(11-20)-oriented HfNbInC surface (#164), slab thickness = 6.4 Å / HSE (remark: doubtful: it includes the strain energy of another functional's geometry) / specific surface energy: 2.33 J/m²
YSc2Te4, (001) film, about 13 Å thick (on the ordered crystal's own axes), with Se for the outermost Te / r²SCAN / DOS within ~0.2 eV of EF: 0.569 states/eV per atom
Nb2Ru6B (Fm-3m) / MVS / DOS within ~0.4 eV of EF: 0.714 states/eV per atom
Fe5Ir (Cmmm) / r²SCAN / mean atomic volume: 12.3 A^3/atom
Pt2Pd7 (#189) / EAM (force field) / elastic constant C44: 23.01 GPa / Voigt-Reuss-Hill Poisson ratio ν_VRH: 0.397 / longitudinal sound speed in the polycrystalline material: 4.016 km s⁻¹ / transverse elastic wave velocity in the polycrystal: 1.663 km s⁻¹ / θD from the mean sound velocity: 227.3 K
ZrTa3C4 (Pmmm) / r²SCAN / DOS within ~0.4 eV of EF: 0.306 states/eV per atom
Co2NiCuAl4 (#38), neutral Al monovacancy (site 1 of 2), 32-atom supercell / HSE / DOS within ~0.4 eV of EF: 0.315 states/eV per atom
(100)-oriented CaAg2GaS4 surface (#121), slab thickness = 10.2 Å / HISS (remark: doubtful: it includes the strain energy of another functional's geometry) / specific surface energy: 0.42 J/m²
Sr3Rh2Zn (R-3c), Ca substituting for Sr, 1 in 12 / PET-OMat-S (machine-learned potential) / substitution energy E_sub: -0.08 eV
MoSSe, P at the S position in a sheet, 1 out of 12 / HISS / calculated widest gap in the density of states around EF: 0.955 eV / calculated highest occupied to lowest unoccupied eigenvalue gap: 0.952 eV / net μ_spin per cell: 1 μB / maximum local spin moment: 0.293 μB
BC2V6 (#148) / r²SCAN / DOS within ~0.4 eV of EF: 0.667 states/eV per atom / enthalpy of mixing ΔH_mix from the P-3m1 end members CV2 and BV2: 2.402 meV per atom
La2Zr2O7 pyrochlore, Mn at the Zr position, 1 out of 8 / GGA-PBEsol / net μ_spin per cell: 3 μB / maximum local spin moment: 2.608 μB
MgZrN2 (Pnma) / TM (remark: doubtful: it includes the strain energy of another functional's geometry) / E_form: -1.40 eV atom⁻¹
MgInSiN3 (#9), Ge at the Si position, 1 out of 8 / HSE / calculated widest gap in the density of states around EF: 3.226 eV / calculated highest occupied to lowest unoccupied eigenvalue gap: 3.226 eV
ScIn2AlN4 (Pm) / PET-MAD-S 1.6 (machine-learned potential) / bulk modulus: 152 GPa
(110)-oriented Na4GaI5 surface (#12), slab thickness = 8.6 Å / vdW-DF2 / EA: 2.43 eV